First-principles data

When the reaction Zr(OCH3)* + F* + Si(CH3)3(OCH3)(g) → Zr(OCH3)2* + SiF(CH3)3(g) at a top Zr atom (originally bonded to already come out onto the surface, 6.4 Å from its site, and has 6 F) on F-covered monoclinic ZrO2(-111), 18.0 F atoms/nm² (on a reconstructed surface, cell area 1.33 nm²) is calculated with rev-vdW-DF2//r2SCAN+rVV10 (remark: not checked against measurements; includes a rearrangement of the surface; the surface has many rebuilt forms, and lower ones may exist; the surface is metastable, as it has a lower form), the reaction energy for uptake of the ligand is -0.53 eV.
We ran HSE06-D3(BJ)//r2SCAN+rVV10 on the reaction AlBr* + F* + HBr(g) → AlBr2* + HF(g) at a top Al atom (originally bonded to 3 F and 3 O) on α-Al2O3(0001) slab with a fluorinated surface holding 10.2 F per nm² (on a reconstructed surface, cell area 1.37 nm²) (remark: not checked against measurements; the starting site has a lower form; the surface has many rebuilt forms, and lower ones may exist) and found that its reaction energy for uptake of the ligand is 0.14 eV.